r²SCAN predicts that the barium lead titanium oxide Ba3PbTi2O9 in P4mm, tetragonal (at 15 GPa) has an electron band mass of 0.33 mₑ.

SCAN gives BaSrZrPbO6 in F-43m, cubic an electron band mass of 0.38 mₑ.

PBE gives the potassium tin iodide K2SnI6 in P4/mnc, tetragonal an electron band mass of 0.35 mₑ.

PBE gives the cesium indium oxide CsInO2 in P63/mmc, hexagonal (at 8 GPa) an electron band mass of 0.30 mₑ.